Simulation summary

We ran PET-OMat-S (machine-learned potential) on FeCoPt (space group I4mm) and found that its bulk modulus K is 182 GPa.
When Cd6S3Se2Te (space group Cm) is calculated with Stillinger-Weber (force field), the bulk modulus K is 55 GPa.
We ran SevenNet-0 (machine-learned potential) on ZnHfO<sub>3</sub> (zinc hafnium oxide) (space group R3c, rhombohedral) and found that its bulk modulus K is 182 GPa.
We ran PW91 on HgO (mercury oxide) (space group P6<sub>3</sub>mc, hexagonal) and found that its bulk modulus K is 75 GPa. In the lab, HgO (Pnma) shows a bulk modulus of 44 GPa.